Relaxed structures from a DFT study of interstitial H in amorphous SnO2

They can include metastable forms and reference structures, such as a clean host or a free molecule. Learned potentials proposed many of the starting structures, and made any amorphous part.

A periodic cell (HO104Sn52, charge +1), relaxed in HSE06:
157
Lattice="12.5653 0 0 0 12.5653 0 0 0 12.5653" pbc="T T T"
O 7.29 5.617 0.03
O 10.699 10.455 0.009
Sn 4.626 11.92 0.039
O 0 1.031 0.111
Sn 4.497 8.126 0.098
O 4.578 6.126 0.215
O 6.404 8.762 0.184
Sn 8.22 2.268 0.375
Sn 0.967 7.084 0.44
Sn 2.009 1.564 0.714
Sn 0.007 10.14 0.704
O 3.837 10.065 0.669
O 1.679 3.578 0.805
O 9.729 0.7 0.906
Sn 10.479 4.681 1.028
O 8.139 10.923 1.033
O 12.299 5.583 1.411
O 3.739 1.987 1.586
O 8.672 3.827 1.643
Sn 7.861 8.892 1.582
O 1.186 8.853 1.704
Sn 11.487 1.019 1.827
O 7.093 1.39 1.775
O 2.244 6.197 1.767
O 5.211 12.209 1.888
O 11.375 3.117 1.963
O 5.732 4.671 2.023
Sn 7.575 5.418 2.148
O 4.259 7.947 2.171
O 9.654 6.115 2.268
O 11.813 11.356 2.284
O 0.933 1.174 2.417
Sn 1.222 4.607 2.434
Sn 7.216 12.072 2.441
Sn 4.27 5.928 2.451
O 2.2 11.304 2.541
O 9.718 9.036 2.576
Sn 2.989 9.514 2.553
O 7.189 7.32 2.704
H 11.098 3.251 2.908
Sn 4.87 1.432 3.034
O 6.866 10.11 3.099
O 8.965 11.995 3.529
O 3.056 4.812 3.631
Sn 10.378 7.38 3.639
Sn 10.456 10.662 3.615
O 11.137 1.254 3.747
O 12.297 6.955 3.828
Sn 1.611 0.047 3.864
O 0.791 3.534 3.969
O 6.234 0.328 4.121
O 7.793 5.072 4.224
O 10.591 4.141 4.291
O 2.267 8.582 4.272
O 4.219 10.188 4.329
O 3.353 0.839 4.362
O 8.224 2.263 4.416
O 5.213 2.905 4.446
O 5.163 5.983 4.512
Sn 9.578 0.852 4.886
O 10.869 9.145 4.865
Sn 6.165 10.006 4.964
O 8.93 7.416 5.052
O 1.039 11.056 5.093
Sn 6.976 6.592 5.186
Sn 1.152 7.168 5.204
O 10.809 11.789 5.338
Sn 12.12 3.779 5.431
Sn 8.957 3.931 5.425
Sn 4.02 4.565 5.449
Sn 6.557 1.78 5.582
O 1.079 0.96 5.736
Sn 2.703 10.049 5.707
O 8.083 10.227 5.745
O 6.191 8.248 5.96
O 0.208 5.617 6.104
O 2.825 6.386 6.165
O 10.098 2.309 6.315
O 8.149 0.526 6.446
Sn 3.155 1.267 6.406
O 2.828 3.258 6.409
Sn 9.509 8.917 6.392
O 5.892 11.227 6.509
Sn 12.436 12.111 6.484
O 7.355 3.395 6.596
O 1.32 8.642 6.625
O 5.09 1.343 6.77
O 9.79 5.136 6.756
O 3.11 11.804 6.875
O 12.55 3.256 7.233
O 6.913 5.971 7.183
O 3.857 9.369 7.202
O 4.824 4.517 7.398
O 11.082 7.866 7.405
Sn 7.685 11.406 7.575
O 8.461 7.833 7.731
O 11.193 0.335 7.842
O 9.48 10.336 7.798
O 12.347 10.638 7.791
Sn 2.94 7.628 7.866
Sn 0.498 4.986 8.035
Sn 9.486 1.58 8.116
Sn 4.654 11.13 8.116
Sn 6.441 7.73 8.175
Sn 9.854 6.41 8.258
Sn 6.801 4.195 8.38
O 1.118 6.846 8.442
Sn 0.092 8.717 8.379
O 3.062 1.587 8.526
O 4.62 7.129 8.648
Sn 3.713 3.49 8.694
O 6.371 9.807 8.681
O 6.191 12.354 8.818
O 8.871 12.411 8.931
O 7.913 2.448 9.029
Sn 10.722 11.297 9.042
O 11.44 5.373 9.086
O 5.51 2.844 9.238
O 1.937 4.259 9.174
O 1.94 9.012 9.182
O 10.687 2.374 9.497
O 8.884 5.054 9.516
O 0.843 0.363 9.758
O 3.43 11.288 9.765
O 11.457 9.542 9.857
O 6.471 5.298 10.053
O 9.768 7.43 10.086
Sn 6.484 1.334 10.2
O 7.054 7.777 10.168
Sn 2.758 0.592 10.278
Sn 10.547 4.145 10.465
Sn 12.092 1.413 10.725
O 10.777 12.388 10.747
O 3.826 4.232 10.821
O 4.583 9.068 10.846
Sn 6.675 9.627 10.836
Sn 2.611 9.695 10.91
O 8.716 10.238 10.851
O 12.407 3.417 11.003
O 4.711 0.856 11.081
Sn 8.3 6.434 11.106
O 2.142 2.194 11.323
Sn 1.798 4.175 11.309
O 1.012 5.913 11.439
Sn 10.319 8.812 11.412
O 7.992 0.784 11.505
O 6.184 11.346 11.582
Sn 5.591 4.675 11.743
O 1.044 10.573 11.681
O 6.612 2.931 11.826
O 10.173 5.604 11.86
O 9.918 3.076 12.1
O 2.538 8.031 12.053
Sn 9.232 11.826 12.067
O 2.724 12.471 12.327
O 11.973 8.267 12.508
O 8.878 7.983 12.562

A periodic cell (HO104Sn52, charge +1), relaxed in r2SCAN:
157
Lattice="12.5653 0 0 0 12.5653 0 0 0 12.5653" pbc="T T T"
O 12.551 0.967 0.048
Sn 4.582 8.151 0.039
Sn 4.653 12.078 0.024
O 7.372 5.608 0.051
O 9.061 8.099 0.134
O 12.053 8.344 0.083
O 10.848 10.596 0.15
O 6.484 8.855 0.26
Sn 8.189 2.325 0.369
Sn 1.975 1.381 0.54
Sn 1.051 7.114 0.468
O 3.847 10.109 0.625
O 1.871 3.418 0.765
O 9.754 0.817 0.99
Sn 0.155 10.198 0.951
O 8.293 10.915 0.981
O 3.861 1.333 1.215
Sn 10.451 4.731 1.176
O 12.281 5.798 1.475
O 2.338 5.874 1.596
O 7.016 1.309 1.663
O 8.608 3.806 1.743
Sn 7.944 8.877 1.669
Sn 11.513 1.345 1.812
O 11.723 3.333 1.752
O 1.333 8.755 1.797
O 5.338 11.914 1.906
O 5.515 4.835 1.961
O 4.269 7.925 2.109
Sn 0.959 4.447 2.233
Sn 7.439 5.385 2.193
O 0.971 1.218 2.339
O 2.065 11.27 2.315
O 9.583 6.127 2.36
Sn 7.387 12.031 2.359
Sn 3.106 9.566 2.543
O 11.96 11.313 2.566
Sn 4.078 6 2.665
O 9.763 8.959 2.714
O 7.152 7.305 2.777
Sn 4.812 1.042 2.927
O 7.035 10.098 3.049
O 9.111 12.034 3.482
Sn 10.489 10.579 3.745
Sn 1.43 12.487 3.745
O 11.254 1.525 3.779
Sn 10.433 7.265 3.804
O 0.938 3.501 3.921
O 12.374 7.07 3.855
O 5.337 2.554 4.038
O 2.602 5.576 4.095
O 6.352 12.53 4.149
O 3.258 0.664 4.247
O 7.684 5.088 4.237
O 4.182 10.389 4.237
O 8.367 2.292 4.25
O 2.449 8.566 4.307
O 5.09 5.875 4.513
O 10.605 4.654 4.633
Sn 9.699 0.9 4.838
Sn 6.191 10.23 4.841
Sn 6.886 6.743 5.07
Sn 1.355 7.05 5.115
O 10.837 9.11 5.058
O 1.047 11.006 5.095
O 8.944 7.287 5.21
Sn 6.665 1.688 5.269
Sn 12.212 3.708 5.348
O 10.89 11.869 5.337
Sn 8.901 3.992 5.423
O 6.04 8.411 5.564
O 1.03 0.975 5.65
Sn 3.8 4.88 5.702
Sn 2.74 10.027 5.733
O 8.135 10.274 5.734
O 2.788 3.225 6.084
O 0.333 5.568 6.086
O 8.191 0.571 6.331
Sn 3.064 1.262 6.27
O 10.134 2.414 6.255
O 7.149 3.331 6.319
O 2.853 6.47 6.513
Sn 9.399 8.843 6.503
O 5.902 11.238 6.542
Sn 12.498 12.107 6.521
O 5.123 1.346 6.572
O 1.337 8.614 6.653
O 3.14 11.816 6.857
O 6.572 6.097 7.01
O 12.553 3.239 7.216
O 3.885 9.327 7.242
O 8.978 4.867 7.293
O 4.725 4.505 7.442
H 5.335 1.663 7.483
O 10.97 7.771 7.48
Sn 7.73 11.472 7.51
O 12.231 10.591 7.723
O 11.238 0.381 7.842
O 8.329 7.741 7.902
O 9.393 10.277 7.91
Sn 0.505 4.998 8.026
Sn 9.61 1.682 8.091
Sn 6.946 4.204 8.107
Sn 2.859 7.734 8.104
Sn 4.737 10.976 8.16
O 3.113 1.653 8.371
Sn 0.035 8.703 8.367
Sn 9.764 6.396 8.452
O 1.007 6.872 8.592
Sn 6.359 7.435 8.564
O 6.364 9.706 8.779
O 6.246 12.377 8.763
O 8.02 2.558 8.926
O 5.62 2.684 8.924
Sn 3.79 3.517 8.853
O 8.906 12.511 8.86
O 11.367 5.268 9.023
O 4.458 7.138 8.993
Sn 10.686 11.319 9.039
O 1.955 4.278 9.186
O 1.865 9.116 9.285
O 10.743 2.422 9.548
O 0.88 0.32 9.567
O 6.345 5.367 9.642
O 3.461 11.272 9.684
O 8.895 5.166 9.91
O 11.529 9.638 9.879
Sn 2.816 0.573 10.082
Sn 6.583 1.349 10.155
O 9.929 7.554 10.204
O 7.114 7.748 10.453
Sn 12.21 1.417 10.626
Sn 10.6 4.177 10.597
O 10.836 12.438 10.717
O 3.919 4.075 10.821
O 4.641 9.216 10.868
Sn 6.758 9.723 10.898
O 8.847 10.324 10.873
O 4.74 0.943 10.959
Sn 2.62 9.819 11.036
O 12.45 3.422 11.065
O 2.082 2.126 11.161
Sn 1.849 4.155 11.333
Sn 8.583 6.6 11.391
O 8.111 0.864 11.467
Sn 5.723 4.82 11.526
O 1.034 5.883 11.489
Sn 10.51 8.976 11.51
O 6.259 11.491 11.591
O 6.672 3.024 11.675
O 0.961 10.552 11.773
O 10.385 5.695 12.014
O 2.586 8.051 12.036
O 2.717 12.328 12.034
Sn 9.378 11.914 12.107
O 9.883 3.167 12.193
O 4.646 6.216 12.351

A periodic cell (HO104Sn52, charge +1), relaxed in HSE06:
157
Lattice="12.5653 0 0 0 12.5653 0 0 0 12.5653" pbc="T T T"
O 12.562 0.989 0.028
O 7.371 5.61 0.046
Sn 4.656 12.05 0.018
O 9.062 8.102 0.133
Sn 4.571 8.15 0.066
O 12.055 8.328 0.055
O 10.845 10.586 0.11
Sn 8.197 2.326 0.343
O 6.479 8.841 0.259
Sn 1.981 1.367 0.531
Sn 1.057 7.103 0.478
O 3.862 10.098 0.677
O 1.855 3.399 0.754
O 9.783 0.806 0.938
Sn 0.123 10.147 0.944
O 8.298 10.918 0.983
O 3.84 1.313 1.235
Sn 10.441 4.748 1.195
O 12.286 5.805 1.484
O 7.086 1.306 1.65
O 2.34 5.851 1.625
O 11.71 3.343 1.737
O 8.6 3.834 1.711
Sn 7.938 8.883 1.662
Sn 11.511 1.361 1.772
O 1.323 8.741 1.798
O 5.367 11.946 1.877
O 5.507 4.886 1.982
O 4.239 7.909 2.127
Sn 0.948 4.434 2.196
Sn 7.431 5.394 2.197
O 0.957 1.181 2.318
O 9.602 6.123 2.395
O 2.082 11.266 2.366
Sn 7.396 12.036 2.354
Sn 3.089 9.561 2.555
O 11.955 11.215 2.555
Sn 4.063 6.004 2.711
O 9.745 8.967 2.721
O 7.176 7.308 2.758
Sn 4.792 1.013 2.934
O 7.032 10.107 3.041
O 9.106 12.027 3.485
O 11.238 1.464 3.719
Sn 10.479 10.582 3.744
Sn 10.41 7.302 3.815
Sn 1.441 12.498 3.755
O 0.916 3.536 3.898
O 12.337 7.079 3.92
O 5.357 2.533 3.99
O 2.6 5.627 4.14
O 6.343 12.535 4.128
O 7.702 5.098 4.244
O 4.193 10.371 4.248
O 3.257 0.669 4.256
O 8.381 2.313 4.251
O 2.423 8.602 4.32
O 5.09 5.844 4.543
O 10.609 4.636 4.676
Sn 9.699 0.909 4.817
Sn 6.195 10.213 4.834
Sn 6.885 6.719 5.097
Sn 1.351 7.089 5.129
O 10.791 9.127 5.065
O 1.058 11.028 5.109
Sn 6.67 1.698 5.234
O 8.935 7.29 5.222
O 10.886 11.884 5.329
Sn 12.261 3.807 5.36
Sn 8.904 3.984 5.438
O 6.044 8.393 5.522
O 1.046 0.964 5.662
Sn 3.777 4.908 5.737
Sn 2.749 10.054 5.736
O 8.124 10.26 5.736
O 2.808 3.219 6.039
O 0.365 5.608 6.124
O 8.164 0.56 6.263
Sn 3.074 1.266 6.276
O 10.107 2.39 6.266
O 7.144 3.332 6.308
O 5.132 1.355 6.546
O 2.853 6.506 6.529
Sn 9.376 8.838 6.519
O 5.911 11.2 6.547
Sn 12.486 12.113 6.507
O 1.329 8.63 6.662
O 3.172 11.828 6.85
O 6.565 6.096 7.029
O 12.547 3.289 7.208
O 3.862 9.341 7.246
O 8.964 4.87 7.303
H 5.346 1.669 7.451
O 4.704 4.498 7.454
O 10.95 7.779 7.501
Sn 7.739 11.507 7.459
O 12.223 10.601 7.714
O 11.265 0.389 7.85
O 8.32 7.728 7.913
O 9.368 10.287 7.905
Sn 9.635 1.7 8.099
Sn 6.946 4.193 8.096
Sn 0.505 5.019 8.063
Sn 2.853 7.755 8.112
Sn 4.754 10.959 8.168
O 3.123 1.662 8.376
Sn 0.026 8.714 8.356
Sn 9.754 6.393 8.467
O 1.001 6.892 8.599
Sn 6.353 7.418 8.591
O 6.313 9.657 8.813
O 6.27 12.354 8.755
O 8.922 12.528 8.799
O 8.02 2.551 8.902
O 5.627 2.681 8.917
Sn 3.8 3.512 8.87
O 11.36 5.27 9.033
O 4.451 7.154 8.983
Sn 10.68 11.322 9.013
O 1.966 4.282 9.186
O 1.85 9.114 9.293
O 0.901 0.34 9.593
O 10.742 2.428 9.561
O 6.358 5.356 9.628
O 3.461 11.269 9.671
O 8.915 5.169 9.931
O 11.506 9.639 9.857
Sn 2.835 0.569 10.084
Sn 6.586 1.347 10.137
O 9.928 7.542 10.217
O 7.122 7.735 10.461
Sn 12.199 1.405 10.618
Sn 10.613 4.18 10.614
O 10.818 12.433 10.691
O 3.931 4.085 10.815
O 4.762 0.917 10.947
O 4.61 9.222 10.908
Sn 6.744 9.7 10.901
O 8.823 10.314 10.877
O 12.468 3.406 11.034
Sn 2.61 9.802 11.035
O 2.136 2.125 11.171
Sn 1.861 4.133 11.328
O 8.099 0.856 11.447
Sn 8.589 6.597 11.405
Sn 5.737 4.831 11.511
O 1.062 5.854 11.524
Sn 10.5 8.975 11.493
O 6.246 11.456 11.595
O 6.678 3.033 11.664
O 0.99 10.548 11.815
O 10.383 5.683 12.03
O 2.74 12.324 12.029
O 2.579 8.054 12.061
Sn 9.366 11.902 12.091
O 9.887 3.166 12.191
O 4.67 6.234 12.312

A periodic cell (HO104Sn52, charge -1), relaxed in r2SCAN:
157
Lattice="12.5653 0 0 0 12.5653 0 0 0 12.5653" pbc="T T T"
Sn 4.655 12.09 0.037
O 7.381 5.593 0.051
Sn 4.594 8.117 0.062
O 9.082 8.084 0.144
O 12.046 8.308 0.093
O 10.857 10.582 0.129
Sn 8.209 2.312 0.347
O 6.494 8.823 0.28
Sn 1.965 1.387 0.49
Sn 1.058 7.087 0.481
O 3.849 10.074 0.643
O 1.9 3.43 0.746
O 9.764 0.797 0.933
Sn 0.146 10.138 0.98
O 8.312 10.899 0.977
O 3.832 1.286 1.236
Sn 10.464 4.753 1.19
O 12.302 5.816 1.534
O 7.047 1.274 1.597
O 11.787 3.368 1.645
O 2.36 5.851 1.605
Sn 11.508 1.4 1.718
O 8.631 3.801 1.742
Sn 7.962 8.862 1.674
O 1.346 8.694 1.812
O 5.314 11.893 1.922
O 5.516 4.821 1.986
O 4.275 7.891 2.127
O 0.949 1.208 2.207
Sn 0.985 4.425 2.242
Sn 7.436 5.372 2.178
O 2.019 11.204 2.277
Sn 7.367 12.027 2.33
O 9.587 6.134 2.366
Sn 3.111 9.535 2.556
O 11.936 11.156 2.599
Sn 4.079 5.97 2.695
O 7.15 7.29 2.765
O 9.743 8.925 2.766
Sn 4.666 0.931 3.01
O 7.027 10.088 3.011
O 9.085 12.01 3.46
O 10.975 1.717 3.599
Sn 1.291 12.393 3.665
Sn 10.441 10.552 3.808
O 0.841 3.475 3.94
O 12.379 7.08 3.893
Sn 10.434 7.222 3.851
O 5.261 2.505 3.979
O 2.589 5.525 4.109
O 7.665 5.102 4.22
O 4.19 10.392 4.223
O 6.341 12.479 4.152
O 3.095 0.608 4.262
O 8.234 2.281 4.279
O 2.49 8.537 4.329
H 0.005 0.611 4.413
O 5.072 5.869 4.538
O 10.539 4.752 4.67
Sn 9.624 0.907 4.782
Sn 6.222 10.273 4.811
Sn 6.871 6.759 5.059
Sn 1.376 7.043 5.132
O 10.843 9.084 5.103
O 8.927 7.277 5.229
O 1.14 10.985 5.2
Sn 6.532 1.682 5.331
O 10.858 11.909 5.347
Sn 12.136 3.774 5.375
Sn 8.835 3.976 5.411
O 6.039 8.443 5.482
Sn 3.814 4.851 5.742
O 8.199 10.28 5.679
Sn 2.799 10.005 5.77
O 0.336 5.586 6.105
O 10.122 2.423 6.188
O 2.823 3.235 6.237
O 8.193 0.586 6.338
O 7.074 3.382 6.293
O 1.178 1.053 6.379
Sn 3.153 1.197 6.354
O 2.86 6.442 6.534
Sn 9.387 8.824 6.525
Sn 12.539 12.125 6.52
O 5.101 1.282 6.582
O 5.964 11.162 6.573
O 1.355 8.576 6.677
O 3.261 11.702 6.92
O 6.548 6.147 6.993
O 12.385 3.32 7.253
O 8.95 4.852 7.298
O 3.938 9.232 7.258
O 4.769 4.536 7.491
O 10.964 7.75 7.496
Sn 7.751 11.498 7.496
O 12.171 10.566 7.681
O 11.225 0.376 7.848
O 8.326 7.722 7.928
O 9.345 10.246 7.938
Sn 9.616 1.669 8.044
Sn 0.504 5.008 8.048
Sn 6.904 4.192 8.103
Sn 2.865 7.706 8.134
Sn 4.76 10.935 8.176
Sn 0.039 8.704 8.357
O 3.193 1.597 8.462
Sn 9.751 6.371 8.46
O 1.008 6.868 8.631
Sn 6.342 7.417 8.603
O 8.004 2.521 8.844
Sn 3.793 3.462 8.811
O 6.332 9.632 8.818
O 6.278 12.293 8.822
O 8.911 12.507 8.852
Sn 10.678 11.303 9.01
O 5.656 2.845 9.149
O 11.373 5.297 9.056
O 4.44 7.086 9.053
O 1.967 4.264 9.162
O 1.868 9.115 9.294
O 10.698 2.413 9.549
O 0.894 0.257 9.597
O 6.423 5.429 9.636
O 3.5 11.228 9.734
O 8.92 5.138 9.937
O 11.53 9.626 9.871
Sn 2.829 0.526 10.101
Sn 6.585 1.337 10.116
O 9.931 7.54 10.21
O 7.134 7.744 10.484
Sn 12.19 1.391 10.553
Sn 10.628 4.171 10.606
O 10.828 12.403 10.691
O 3.905 4.113 10.792
O 4.649 9.176 10.897
Sn 6.753 9.705 10.918
O 8.837 10.299 10.871
O 4.768 0.913 10.987
O 12.486 3.401 10.981
O 2.13 2.122 11.144
Sn 2.633 9.791 11.061
Sn 1.872 4.149 11.308
O 8.117 0.86 11.423
Sn 8.592 6.587 11.4
Sn 5.73 4.798 11.474
O 1.002 5.85 11.51
Sn 10.518 8.966 11.504
O 6.697 3.032 11.695
O 6.273 11.452 11.661
O 0.969 10.495 11.808
O 10.412 5.696 12.024
O 2.596 8.005 12.039
O 2.714 12.299 12.038
Sn 9.372 11.895 12.083
O 9.911 3.163 12.199
O 4.683 6.189 12.354
O 12.525 0.989 12.519

A periodic cell (HO104Sn52, charge -1), relaxed in HSE06:
157
Lattice="12.5653 0 0 0 12.5653 0 0 0 12.5653" pbc="T T T"
Sn 4.654 12.068 0.028
O 7.386 5.605 0.054
Sn 4.585 8.129 0.091
O 9.089 8.09 0.148
O 12.055 8.302 0.073
O 10.864 10.577 0.103
Sn 8.215 2.319 0.327
O 6.493 8.818 0.277
Sn 1.966 1.369 0.47
Sn 1.067 7.081 0.489
O 1.883 3.408 0.725
O 3.869 10.07 0.704
O 9.794 0.791 0.887
Sn 0.132 10.104 0.984
O 8.319 10.907 0.979
O 3.807 1.25 1.244
Sn 10.457 4.77 1.206
O 12.308 5.821 1.532
O 7.125 1.279 1.604
O 11.77 3.375 1.628
O 2.364 5.823 1.626
Sn 11.51 1.409 1.688
O 8.628 3.834 1.714
Sn 7.96 8.871 1.667
O 1.337 8.677 1.819
O 5.353 11.931 1.89
O 5.511 4.87 2.003
O 4.248 7.877 2.146
O 0.935 1.172 2.171
Sn 0.972 4.412 2.193
Sn 7.432 5.382 2.187
O 2.006 11.183 2.312
Sn 7.384 12.034 2.333
O 9.614 6.133 2.402
Sn 3.097 9.528 2.572
O 11.93 11.096 2.598
Sn 4.066 5.976 2.737
O 7.18 7.294 2.745
O 9.731 8.943 2.773
Sn 4.654 0.901 3.007
O 7.031 10.098 3.001
O 9.088 12.009 3.473
O 10.971 1.677 3.56
Sn 1.295 12.397 3.668
Sn 10.44 10.564 3.815
O 5.299 2.469 3.923
O 0.833 3.523 3.907
Sn 10.415 7.272 3.856
O 12.344 7.082 3.951
O 6.338 12.462 4.14
O 7.685 5.112 4.232
O 2.593 5.596 4.151
O 4.198 10.378 4.226
O 3.095 0.598 4.255
O 8.252 2.298 4.288
O 2.461 8.575 4.345
H 0.001 0.612 4.387
O 5.08 5.832 4.564
O 10.543 4.716 4.713
Sn 9.633 0.92 4.776
Sn 6.228 10.263 4.798
Sn 6.87 6.735 5.091
Sn 1.373 7.076 5.146
O 10.804 9.102 5.111
O 8.922 7.281 5.24
O 1.15 11.004 5.221
Sn 6.54 1.682 5.3
O 10.872 11.93 5.341
Sn 12.191 3.853 5.372
Sn 8.839 3.966 5.434
O 6.042 8.427 5.428
O 8.191 10.266 5.68
Sn 3.793 4.877 5.772
Sn 2.808 10.034 5.772
O 2.834 3.224 6.119
O 0.366 5.617 6.136
O 10.091 2.399 6.218
O 8.167 0.57 6.283
Sn 3.163 1.213 6.348
O 7.071 3.376 6.29
O 1.197 1.033 6.378
O 5.106 1.274 6.536
Sn 9.365 8.82 6.538
Sn 12.539 12.13 6.526
O 2.86 6.469 6.555
O 5.974 11.109 6.58
O 1.342 8.585 6.688
O 3.296 11.714 6.914
O 6.524 6.146 7.015
O 12.405 3.35 7.229
O 8.922 4.862 7.311
O 3.911 9.243 7.26
O 4.743 4.501 7.502
O 10.941 7.757 7.515
Sn 7.754 11.52 7.452
O 12.163 10.571 7.681
O 11.237 0.373 7.861
O 8.312 7.709 7.935
O 9.319 10.253 7.933
Sn 9.628 1.674 8.056
Sn 6.899 4.177 8.098
Sn 0.501 5.018 8.075
Sn 2.853 7.721 8.14
Sn 4.769 10.922 8.176
Sn 0.027 8.708 8.347
O 3.203 1.623 8.46
Sn 9.737 6.37 8.475
O 0.995 6.88 8.634
Sn 6.332 7.399 8.631
O 8.002 2.51 8.831
O 6.291 12.277 8.804
O 8.914 12.512 8.805
Sn 3.812 3.466 8.867
O 6.285 9.593 8.852
O 4.428 7.105 9.047
Sn 10.665 11.299 8.992
O 11.358 5.286 9.053
O 5.668 2.833 9.155
O 1.978 4.273 9.162
O 1.85 9.106 9.304
O 0.91 0.282 9.605
O 10.697 2.416 9.554
O 6.419 5.41 9.63
O 3.488 11.224 9.711
O 11.509 9.624 9.854
O 8.931 5.147 9.957
Sn 2.843 0.525 10.087
Sn 6.59 1.318 10.101
O 9.933 7.533 10.226
Sn 12.177 1.382 10.537
O 7.142 7.732 10.491
Sn 10.631 4.171 10.616
O 10.81 12.398 10.666
O 3.913 4.128 10.811
O 12.495 3.393 10.946
O 4.619 9.194 10.939
Sn 6.742 9.687 10.922
O 8.822 10.291 10.881
O 4.784 0.888 10.971
O 2.176 2.122 11.143
Sn 2.621 9.781 11.052
Sn 1.872 4.131 11.304
O 8.103 0.854 11.413
Sn 8.6 6.59 11.416
Sn 5.746 4.813 11.483
O 1.033 5.832 11.539
Sn 10.517 8.968 11.497
O 6.695 3.046 11.707
O 6.257 11.427 11.653
O 0.996 10.493 11.848
O 10.408 5.681 12.037
O 2.733 12.292 12.017
O 2.592 8.019 12.067
Sn 9.368 11.887 12.074
O 9.907 3.162 12.19
O 4.71 6.219 12.325
O 12.531 1.015 12.49

A periodic cell (HO104Sn52, charge -1), relaxed in r2SCAN:
157
Lattice="12.5653 0 0 0 12.5653 0 0 0 12.5653" pbc="T T T"
O 12.544 0.926 0.05
O 7.304 5.6 0.038
Sn 4.553 8.101 0.03
O 12.01 8.284 0.037
Sn 4.638 12.05 0.03
O 9.045 8.089 0.12
O 10.793 10.594 0.057
Sn 8.112 2.3 0.292
O 6.452 8.8 0.267
Sn 1.028 7.059 0.466
Sn 1.952 1.328 0.578
O 3.826 10.068 0.603
O 1.857 3.373 0.746
O 9.49 0.764 0.823
Sn 0.074 10.093 0.915
O 8.29 10.86 0.955
O 3.885 1.31 1.155
Sn 10.404 4.643 1.183
O 12.239 5.737 1.447
O 2.288 5.82 1.635
O 6.927 1.313 1.658
O 8.525 3.757 1.704
Sn 7.935 8.846 1.664
Sn 11.353 1.129 1.751
O 1.329 8.702 1.763
O 11.638 3.241 1.864
O 5.364 11.884 1.895
O 5.453 4.821 1.964
O 4.234 7.89 2.096
Sn 0.888 4.357 2.19
Sn 7.383 5.352 2.171
O 9.539 6.067 2.338
O 2.103 11.264 2.278
Sn 7.448 12.029 2.325
O 1.035 1.246 2.43
Sn 3.083 9.541 2.523
O 11.96 11.038 2.553
Sn 4.028 5.978 2.689
Sn 4.971 1.122 2.813
O 7.112 7.282 2.755
O 9.722 8.874 2.761
O 7.088 10.102 3.037
O 9.175 12.089 3.475
Sn 10.468 10.527 3.749
Sn 1.669 12.492 3.748
Sn 10.403 7.138 3.833
O 12.359 7.084 3.84
H 12.161 1.881 3.887
O 5.452 2.604 3.974
O 0.95 3.653 3.982
O 6.424 12.507 4.12
O 3.444 0.713 4.196
O 7.656 5.116 4.215
O 2.621 5.625 4.168
O 4.163 10.398 4.214
O 8.404 2.296 4.271
O 2.448 8.558 4.297
O 5.089 5.887 4.506
O 11.48 2.058 4.552
O 10.52 4.875 4.736
Sn 6.195 10.31 4.792
Sn 9.73 0.951 4.92
Sn 6.861 6.804 5.016
Sn 1.343 7.067 5.109
O 10.84 9.127 5.111
O 1.122 11.026 5.067
O 8.905 7.307 5.21
O 11.046 11.99 5.179
Sn 6.622 1.667 5.329
Sn 12.15 3.858 5.372
O 5.997 8.474 5.446
Sn 8.827 4.041 5.452
O 1.248 0.968 5.663
Sn 2.769 9.999 5.737
O 8.157 10.29 5.713
Sn 3.834 4.94 5.754
O 0.281 5.679 6.137
O 8.207 0.55 6.324
Sn 3.269 1.238 6.261
O 2.907 3.258 6.288
O 7.069 3.395 6.281
O 9.951 2.526 6.378
Sn 9.387 8.843 6.506
O 5.925 11.207 6.548
Sn 0.024 12.179 6.479
O 5.186 1.315 6.604
O 2.826 6.486 6.562
O 1.323 8.623 6.644
O 3.191 11.758 6.857
O 6.521 6.191 6.955
O 12.509 3.322 7.215
O 3.897 9.279 7.25
O 8.878 4.926 7.323
O 4.744 4.631 7.517
O 10.954 7.766 7.493
Sn 7.741 11.473 7.499
O 11.222 0.423 7.733
O 12.272 10.642 7.675
O 8.318 7.771 7.923
O 9.421 10.301 7.888
Sn 9.57 1.712 8.148
Sn 6.857 4.213 8.086
Sn 0.482 5.039 8.056
Sn 4.733 10.968 8.147
Sn 2.852 7.736 8.152
Sn 0.026 8.727 8.332
O 3.082 1.572 8.38
Sn 9.726 6.399 8.469
O 0.99 6.898 8.638
Sn 6.334 7.439 8.567
Sn 3.713 3.453 8.715
O 6.318 9.653 8.781
O 6.266 12.292 8.799
O 8.927 12.509 8.845
O 7.942 2.558 8.899
O 11.34 5.285 9.044
O 4.438 7.126 9.049
Sn 10.747 11.368 8.966
O 5.57 2.837 9.06
O 1.91 4.238 9.171
O 1.843 9.14 9.283
O 0.836 0.277 9.556
O 10.741 2.426 9.57
O 6.396 5.432 9.624
O 3.455 11.237 9.689
O 11.498 9.649 9.824
O 8.897 5.143 9.94
Sn 2.784 0.528 10.087
Sn 6.49 1.365 10.063
O 9.913 7.523 10.213
O 7.11 7.737 10.458
Sn 12.214 1.406 10.647
Sn 10.602 4.184 10.619
O 3.866 4.051 10.749
O 10.803 12.443 10.677
O 8.764 10.275 10.815
O 4.702 0.889 10.933
O 4.613 9.179 10.869
Sn 6.703 9.685 10.897
O 12.438 3.412 11.095
Sn 2.602 9.808 11.059
O 2.026 2.066 11.167
O 7.991 0.871 11.339
Sn 1.862 4.112 11.313
Sn 5.663 4.806 11.44
Sn 8.554 6.572 11.409
O 1.026 5.835 11.487
Sn 10.469 8.975 11.46
O 6.248 11.439 11.632
O 6.595 3.03 11.673
O 0.923 10.511 11.772
O 10.348 5.67 12.05
O 2.556 8.011 12.014
Sn 9.249 11.883 11.979
O 2.695 12.278 12.039
O 9.864 3.136 12.188
O 4.586 6.171 12.314
